{"formula": "trigonal BeZn2Te3", "sg": "P3m1", "case": "(11-20) surface, 6.3 Å thick", "xc": "PBEsol", "ionization energy [eV]": 5.31}
{"formula": "Hf5S8Se2", "case": "2D sheet", "xc": "PBEsol", "ionization energy [eV]": 6.00}
{"formula": "monoclinic Sc4STe5", "sg": "C2/m", "case": "(010) surface, 7.8 Å thick", "xc": "PBEsol", "ionization energy [eV]": 4.66}
{"formula": "orthorhombic K2LiInAs2", "sg": "Cmce", "case": "(110) surface, 9.9 Å thick", "xc": "r²SCAN", "ionization energy [eV]": 3.61}
{"formula": "rhombohedral LaH2Cl", "sg": "R-3m", "case": "2D sheet, 3-layer-thick film", "xc": "r2SCAN+D3(BJ)", "ionization energy [eV]": 6.47}
{"formula": "tetragonal Mg2Zn3S5", "sg": "I-4m2", "case": "(100) surface, 7.7 Å thick", "xc": "r²SCAN", "ionization energy [eV]": 6.50}
{"formula": "hexagonal CaHSBr", "sg": "P6_3mc", "case": "(11-20) surface, 4.3 Å thick", "xc": "PBEsol", "ionization energy [eV]": 6.86}
{"formula": "hexagonal SrAgBi", "sg": "P6_3mc", "case": "(11-20) surface, 9.8 Å thick", "xc": "HISS", "ionization energy [eV]": 3.82}
{"formula": "pyrite-type MgTe2", "sg": "Pa-3", "case": "(110) surface, 5.0 Å film", "xc": "PBEsol", "ionization energy [eV]": 4.95}
{"formula": "HgZn2S3", "sg": "Cmc21", "case": "(110) surface, 7.6 Å film", "xc": "HSE12", "ionization energy [eV]": 6.86}
{"formula": "orthorhombic Cd2HgSe2Te", "sg": "Imm2", "case": "(100) surface, 11.0 Å thick", "xc": "PBEsol", "ionization energy [eV]": 5.21}
{"formula": "MnSn2O2Cl2", "sg": "C2/m", "case": "sheet, 1 layer", "xc": "HSEsol", "remark": "not the ground state", "ionization energy [eV]": 6.31}
{"formula": "tetragonal TlAlPo2", "sg": "I4/mcm", "case": "(101) surface, 10.7 Å thick", "xc": "r²SCAN", "ionization energy [eV]": 4.98}
{"formula": "monoclinic AgCd2GaSe4", "sg": "Cm", "case": "(010) surface, 10.4 Å thick", "xc": "HSE03", "ionization energy [eV]": 5.91}
{"formula": "tetragonal PbClI", "sg": "P4/nmm", "case": "(100) surface, 7.1 Å thick", "xc": "LDA", "ionization energy [eV]": 6.50}
{"formula": "Mo2S3Te", "sg": "P2/m", "case": "sheet, 1 layer", "xc": "LDA", "remark": "doubtful", "ionization energy [eV]": 6.25}
{"formula": "orthorhombic MgZn2O3", "sg": "C222_1", "case": "(110) surface, 12.9 Å thick", "xc": "SOGGA", "ionization energy [eV]": 6.00}
{"formula": "tetragonal Ga2SnTe", "sg": "I-42d", "case": "(110) surface, 10.9 Å thick", "xc": "HSE06", "ionization energy [eV]": 4.74}
{"formula": "tetragonal PoGa2Se4", "sg": "I4/m", "case": "(101) surface, 9.7 Å thick", "xc": "PBEsol", "ionization energy [eV]": 5.52}
{"formula": "orthorhombic NaCN4H3O", "sg": "Pmma", "case": "2D sheet, 2-layer-thick film", "xc": "rev-vdW-DF2", "ionization energy [eV]": 6.84}
{"formula": "Al2BAs3", "case": "(010) surface slab, roughly 11 angstroms thick, using the ordered phase's crystallographic axes, outermost arsenic atoms replaced by phosphorus", "xc": "PBEsol", "ionization energy [eV]": 4.69}
{"formula": "tetragonal CdSn4Se5", "sg": "I4/m", "case": "(110) surface, 13.2 Å thick", "xc": "PBEsol", "ionization energy [eV]": 4.18}
{"formula": "monoclinic In2HfCl2Br4", "sg": "C2/m", "case": "(001) surface, 6.0 Å thick", "xc": "vdW-DF-cx", "ionization energy [eV]": 6.59}
{"formula": "triclinic thallium antimony disulfide", "case": "(001) surface, 11.2 Å thick", "xc": "sX-LDA", "ionization energy [eV]": 5.56}
{"formula": "hexagonal HfPo", "sg": "P6_3/mmc", "case": "(10-10) surface, 6.4 Å thick", "xc": "r2SCAN+SOC", "ionization energy [eV]": 3.67}
{"formula": "Sc2Ag2SnS6", "sg": "C2/m", "case": "(010) surface, 16.7 Å film", "xc": "HSE06", "ionization energy [eV]": 5.63}
{"formula": "RbO4Br", "sg": "Pnma", "case": "(100) surface, 14.1 Å film", "xc": "PBEsol", "ionization energy [eV]": 6.90}
{"formula": "monoclinic Ge5Si", "sg": "P2_1/m", "case": "(010) surface, H-terminated 8.0 Å slab", "xc": "PBEsol", "ionization energy [eV]": 4.43}
{"formula": "orthorhombic Y2HfO5", "sg": "Cmcm", "case": "(001) surface, 10.8 Å thick", "xc": "PBEsol", "ionization energy [eV]": 4.43}
{"formula": "orthorhombic YAlN2", "sg": "Pna2_1", "case": "(100) surface, 11.9 Å thick", "xc": "r2SCAN+D3(BJ)", "ionization energy [eV]": 3.27}
{"formula": "monoclinic Ga2Al3As5", "sg": "Cm", "case": "(010) surface, 6.0 Å thick", "xc": "PBEsol", "ionization energy [eV]": 5.24}
{"formula": "Y2S3", "sg": "Pnma", "case": "(010) surface, 3.8 Å film", "xc": "HSE06", "ionization energy [eV]": 7.14}